First-principles data

Crystal & Space group & Method & Result \\
\hline
KFePuS3 & No. 11 & r²SCAN+rVV10 & minimum iron–sulfur bond distance d_min 2.28 Å; minimum plutonium–sulfur bond distance d_min 2.74 Å; minimum potassium–sulfur bond distance d_min 3.18 Å \\
Mn2Pt9Al & No. 123 & DFT-r2SCAN & intraband plasma frequency 4.72 eV; v_F,rms 4.10 ×10⁵ m/s; bulk resistivity × electron mean free path 9.96 ×10⁻¹⁶ Ω m²; minimum plasma frequency 4.39 eV; plasma frequency along the direction where it is highest 4.87 eV; resistivity–mean free path product along the best axis 9.37 ×10⁻¹⁶ Ω m² \\
SrTiNiP2 & No. 119 & DFT-r2SCAN & absolute value of eQV_zz/h at the titanium nucleus 20.1 MHz; highest Ti NQR frequency 4.30 MHz; electric field gradient V_zz at Ni 3.14 ×10²¹ V/m²; asymmetry parameter of the electric field gradient at Ni 0.00; absolute value of eQV_zz/h at the nickel nucleus 12.3 MHz; highest Ni NQR frequency 6.15 MHz \\
gamma-phase Ni2Zn11 & - & DFT-r2SCAN & 3d orbital population per Ni atom (occupied states) 9.1; DOS-weighted average of E − E_F over occupied Ni 3d states -2.29 eV; 3d orbital population per Zn atom (occupied states) 10; DOS-weighted average of E − E_F over occupied Zn 3d states -8.15 eV \\
Sc6Ni5Pd & No. 65 & DFT-r2SCAN & ε_2^inter(3 eV) 11; ε_2^inter(5 eV) 10 \\
BaSr2AsN & No. 123 & r²SCAN+rVV10 & volume-normalized absorption cross section of a small nanosphere in water (400–700 nm) 8.5 μm²/μm³; volume-normalized absorption cross section of a small nanosphere in water (700–1350 nm) 1.5 μm²/μm³ \\
barium hexahydroxocuprate(II) & No. 14 & r²SCAN+U & mean Ba Bader volume 23.3 Å^3; mean Cu Bader volume 10.7 Å^3; mean O Bader volume 15.4 Å^3; mean H Bader volume 2.1 Å^3 \\
Mg2AgGe2 & No. 127 & DFT-r2SCAN & 4d orbital population per Ag atom (occupied states) 9.8; DOS-weighted average of E − E_F over occupied Ag 4d states -5.35 eV; 4s orbital population per Ge atom (occupied states) 1.7; DOS-weighted average of E − E_F over occupied Ge 4s states -8.77 eV; 4p orbital population per Ge atom (occupied states) 3.7; DOS-weighted average of E − E_F over occupied Ge 4p states -3.28 eV \\
UON & No. 62 & DFT-HSE06 & calculated bandgap energy 2.20 eV \\
Fr3H2F & No. 71 & r²SCAN+rVV10 shifted to the HSE06 gap & RI (long-wavelength limit) 1.75; high-frequency dielectric constant ε_∞ 3.06; index of refraction at 589 nm 1.80; long-wavelength refractive-index anisotropy 0.016; Δn(589 nm) 0.021; V_d 18 \\
V3Mn3Si2 & R32 & DFT-r2SCAN & formation energy -0.41 eV atom⁻¹ \\
Mg2ScCl6 & P-1 & r²SCAN+rVV10 & site-projected magnetic moment of Sc 0.59 μB \\
ZnNiCoF6 & No. 163 & r²SCAN+U & calculated bandgap energy 3.94 eV \\
Fe3NiPt6 & No. 11 & DFT-r2SCAN & calculated band gap in the presence of spin-orbit coupling 0.00 eV \\
SrRhGa4 & Cmcm & DFT-r2SCAN & energy width ΔE of the hyperbolic window 0.00 eV; average interband ε₂ between 800 and 2500 nm 53 \\
Tl2UOs3O12 & No. 166 & DFT-r2SCAN & net magnetization 0.034 T; DOS spin polarization at E_F 8 % \\